First-principles data

compound	space group	case	theory	result
tetragonal Zr8LiPdAg2	I4/mmm	sheared by +3% between the [100] and [001] axes	HSE12	calculated band gap 0.00 eV
orthorhombic Ga3AlPAs3	Amm2	-	GFN1-xTB (tight binding)	volume 23.0 Å³/atom